{"compound": "osmium adatom on copper (100)", "method": "r2SCAN+rVV10", "remark": "this method missed its lab check on metal adatoms", "adsorption energy referenced to the isolated gas-phase atom (negative if bound) [eV]": -4.541}
{"compound": "a single Hf adatom on Ir(100)", "method": "r2SCAN+rVV10", "remark": "this method missed its lab check on metal adatoms", "adsorption energy referenced to the isolated gas-phase atom (negative if bound) [eV]": -9.186}
{"compound": "niobium adatom on gold (111)", "method": "r2SCAN+rVV10", "remark": "this method missed its lab check on metal adatoms; the adatom is metastable, as it's lower once it enters or rearranges the surface", "adsorption energy referenced to the isolated gas-phase atom (negative if bound) [eV]": -3.537}
{"compound": "single W adatom on Pb-substituted Mo(110) (Pb in 1/4 of the top layer)", "method": "DFT-PBEsol", "remark": "the same calculation in r2SCAN+rVV10 missed its lab check on metal adatoms; the adatom is metastable, as it's lower once it enters or rearranges the surface; the added element's arrangement is assumed", "adsorption energy referenced to the isolated gas-phase atom (negative if bound) [eV]": -6.470}
{"compound": "single Y adatom on diamond(111) with one H on each top C atom", "method": "r2SCAN+rVV10", "remark": "this method missed its lab check on metal adatoms", "adsorption energy referenced to the isolated gas-phase atom (negative if bound) [eV]": -0.291}
{"compound": "gold adatom on osmium (0001)", "method": "r2SCAN+rVV10", "remark": "this method missed its lab check on metal adatoms", "adsorption energy referenced to the isolated gas-phase atom (negative if bound) [eV]": -3.784}
{"compound": "isolated Mn adatom on Ru(0001) under 1.5% biaxial tensile strain", "method": "DFT-PBEsol", "remark": "the same calculation in r2SCAN+rVV10 missed its lab check on metal adatoms", "adsorption energy referenced to the isolated gas-phase atom (negative if bound) [eV]": -4.044}
{"compound": "a single Mn adatom on bare Si(100), with buckled dimers (p(2×2))", "method": "r2SCAN+rVV10", "remark": "this method missed its lab check on metal adatoms; the adatom is metastable, as it's lower once it enters or rearranges the surface; functionals disagree on its spin", "adsorption energy referenced to the isolated gas-phase atom (negative if bound) [eV]": -3.006}
{"compound": "one adsorbed Ni atom on the bare (110) surface of InP", "method": "DFT-PBEsol", "remark": "the same calculation in r2SCAN+rVV10 missed its lab check on metal adatoms; the adatom is metastable, as it's lower once it enters or rearranges the surface; it lies within the top layers, so is no ordinary adatom", "adsorption energy referenced to the isolated gas-phase atom (negative if bound) [eV]": -4.613}
{"compound": "a single Ni adatom on monolayer h-BN", "method": "rev-vdW-DF2", "remark": "the same calculation in r2SCAN+rVV10 missed its lab check on metal adatoms; the program warned about an electronic state", "adsorption energy referenced to the isolated gas-phase atom (negative if bound) [eV]": -1.139}
{"compound": "a single Mn adatom on Pd(111)", "method": "DFT-PBEsol", "remark": "the same calculation in r2SCAN+rVV10 missed its lab check on metal adatoms", "adsorption energy referenced to the isolated gas-phase atom (negative if bound) [eV]": -4.050}
{"compound": "one adsorbed Zn atom on the bare (100) surface of TiC", "method": "r2SCAN+rVV10", "remark": "this method missed its lab check on metal adatoms", "adsorption energy referenced to the isolated gas-phase atom (negative if bound) [eV]": -0.424}